Computed values

Crystal & Case & Functional & Remark & Result \\
\hline
Ni(CH₃N(CH₂)CH₂CH(CH₃)O) adsorbate on the Ni(111) slab & - & rev-vdW-DF2 & - & shortest nickel-nickel bond from adsorbate to surface 2.29 angstrom; nearest surface Ni distance from adsorbate O 1.98 angstrom; Ni–C bond length in the adsorbate 1.89 angstrom; Ni–N bond length in the adsorbate 1.94 angstrom; longest C-N bond length in the adsorbate 1.49 angstrom; longest intra-adsorbate C-C bond length 1.53 angstrom \\
gas-phase electron-impact dissociative ionization AsFBr + e⁻ → Br⁺ + AsF + 2e⁻ & - & ωB97M-V//ωB97X-D3(BJ) & not checked against measurements & 0 K thermochemical limit for the reaction 14.38 eV \\
dissociation of adsorbed CHCCC into adsorbed CHC and C2 on the Al-terminated Al₃Ta(110) surface & - & harmonic transition-state theory on r2SCAN+rVV10//rev-vdW-DF2 & the same calculation in rev-vdW-DF2 missed its lab check on barriers & log10 kf(200 °C) in s⁻¹ -5.2; log10 kf(300 °C) in s⁻¹ -2.0; log10 kf(400 °C) in s⁻¹ 0.2; base-10 logarithm of the per-site reverse rate constant in s⁻¹ at 300 °C and unit coverages 2.5 \\
amorphous 3:2:1 indium-gallium-zinc oxide & H atom (of a hydroxyl; nearest O at 0.975 and 1.86 Å; its O has Zn at 2.05 Å (which has 5 O), In at 2.16 Å (6 O), In at 2.63 Å (6 O)) at interstitial H (charge +1; as a hydroxyl; nearest metals Zn at 2.4 Å, Ga at 2.5 Å, In at 2.6 Å, In at 2.9 Å and Ga at 3.0 Å) & LAK on r2SCAN geometries & such values missed their lab check, which had only other elements; a learned potential made the glass & NQCC C_Q for ²H 0.260 MHz; ηQ 0.05 \\
the reaction Al(iPr-amd)(CH3)2* → Al(CH3)2* + iPr-amd* on Al/Ni-terminated NiAl(110) & iPr-amd: N,N'-diisopropylacetamidinate & harmonic transition-state theory on optB88-vdW//rev-vdW-DF2 & the same calculation in rev-vdW-DF2 missed its lab check on barriers & log10 kf(200 °C) in s⁻¹ 8.7; log10 kf(300 °C) in s⁻¹ 9.0; log10 kf(400 °C) in s⁻¹ 9.2; base-10 logarithm of the per-site reverse rate constant in s⁻¹ at 300 °C and unit coverages 8.3; log10 of the reactive sticking coefficient at 300 °C -0.8 \\
Sr and Ge co-doped wurtzite GaN (16.7% and 16.7% of cation sites, respectively) & fully relaxed, single Ga₃₂Sr₈Ge₈N₄₈ SQS & r2SCAN+rVV10 & the same calculation in HSE06 missed its lab check & calculated VBM–CBM gap (counting any defect levels) 0.98 eV \\
gaseous Si(nPr)(OMe)3 & name: trimethoxy(propyl)silane & binary-encounter-Bethe (BEB) theory on Hartree-Fock orbitals with an ωB97M-V threshold & not checked against measurements & total electron impact ionisation cross-section at 10 eV 0.00681 Å²; total electron impact ionisation cross-section at 12 eV 0.236 Å²; total electron impact ionisation cross-section at 15 eV 1.73 Å²; total electron impact ionisation cross-section at 20 eV 6.16 Å²; total electron impact ionisation cross-section at 30 eV 13.8 Å²; total electron impact ionisation cross-section at 50 eV 20.7 Å² \\
amorphous 1:3:2 indium-gallium-zinc oxide & H atom (neighbours Zn at 1.65 Å (which has 3 O), Zn at 1.82 Å (4 O), In at 2.43 Å (5 O); nearest O at 2.50 and 2.65 Å) at an O vacancy holding one H (charge 0; as H on metal; the missing O was bonded to 1 In, 1 Ga and 1 Zn; nearest metals Zn at 1.8 Å, Ga at 1.8 Å, In at 2.5 Å, Ga at 3.1 Å and Zn at 3.2 Å) & HSE06 on r2SCAN geometries & a learned potential made the glass; this form is never the stable one in HSE06 & s-like net spin within the atom's PAW radius 0.026 electrons \\